{"compound": "Ti4C3O", "space_group": "Cmmm", "method": "TPSS", "remark": "doubtful: it includes the strain energy of another functional's geometry", "heat of formation [eV atom⁻¹]": -1.5}
{"compound": "Mn2AlGa", "space_group": "P4/mmm, tetragonal", "method": "PBEsol", "heat of formation [eV atom⁻¹]": -0.2}
{"compound": "Sr2Ni2As2N", "space_group": "C2/m, monoclinic", "method": "SevenNet-l3i5 (machine-learned potential)", "heat of formation [eV atom⁻¹]": -0.7}
{"compound": "Mn2CoPt2Ni3", "space_group": "Amm2", "method": "r²SCAN", "heat of formation [eV atom⁻¹]": -0.3}
{"compound": "Ta4CoNi", "space_group": "Cmme, orthorhombic", "method": "HSE06", "remark": "doubtful: it includes the strain energy of another functional's geometry", "heat of formation [eV atom⁻¹]": -0.1}
{"compound": "Al4AsSb3", "space_group": "I-42m", "method": "revTPSS", "heat of formation [eV atom⁻¹]": -0.2}
{"compound": "Ba5Ga6", "space_group": "P-6m2, hexagonal", "method": "PBEsol", "heat of formation [eV atom⁻¹]": -0.4}
{"compound": "Hf3AlN2", "space_group": "Immm, orthorhombic", "method": "PBEsol", "heat of formation [eV atom⁻¹]": -1.0}
{"compound": "In2Te3", "space_group": "I41md, tetragonal", "method": "LDA", "remark": "doubtful: it includes the strain energy of another functional's geometry", "heat of formation [eV atom⁻¹]": -0.2, "expt.": "In2Te3 (β, F-43m): formation enthalpy -199 kJ/mol"}
{"compound": "Na2InGaS4", "space_group": "Amm2, orthorhombic", "method": "LAK", "heat of formation [eV atom⁻¹]": -1.2}
{"compound": "SrPdFeBi2", "space_group": "F222, orthorhombic", "method": "PBEsol", "heat of formation [eV atom⁻¹]": -0.2}
{"compound": "CoMoSe4", "space_group": "P2/c, monoclinic", "method": "BEEF-vdW", "heat of formation [eV atom⁻¹]": -0.2}
{"compound": "Ag2InGaTe4", "space_group": "I-42m, tetragonal", "method": "HSE06", "heat of formation [eV atom⁻¹]": -0.4}
{"compound": "Hf3Pt2NiSi3", "space_group": "Imm2, orthorhombic", "method": "r²SCAN", "heat of formation [eV atom⁻¹]": -1.0}
{"compound": "BaCa2Sn", "space_group": "Cmcm, orthorhombic", "method": "r²SCAN", "heat of formation [eV atom⁻¹]": -0.6}
{"compound": "CdGa4O7", "space_group": "C2/c, monoclinic", "method": "AM05", "remark": "doubtful: it includes the strain energy of another functional's geometry", "heat of formation [eV atom⁻¹]": -1.8}